Calculated properties

Compound & Space group & Functional & Result \\
\hline
β-BaHfO$_8$P$_2$ & - & DFT-r2SCAN & nearest neighbours (P–O) 1.50 Å; nearest neighbours (Hf–O) 2.05 Å; nearest neighbours (Ba–O) 2.95 Å \\
Mn15O20Br6 & Fm-3m & r2SCAN+U & rms displacement along one axis at 0 K (Mn) 0.039 Å; rms displacement along one axis at 0 K (O) 0.054 Å; rms displacement along one axis at 0 K (Br) 0.045 Å \\